Calculated properties

La5Ir3In2 [I213] by r2SCAN (remark: metallic, and in good metals electrons carry most of the heat) → bulk/shear modulus ratio 4.18, longitudinal speed of sound 3.17 km s⁻¹, v_t 1.35 km s⁻¹, mean sound velocity v_m 1.53 km s⁻¹, Debye temperature T_D 152 K, amorphous limit of the lattice thermal conductivity 0.37 W m⁻¹ K⁻¹
SrCaZn2Si2 [P-3m1, trigonal] by r2SCAN → volume-normalized absorption cross section of a small nanosphere in water (400–700 nm) 17 μm²/μm³, volume-normalized absorption cross section of a small nanosphere in water (700–1350 nm) 2.7 μm²/μm³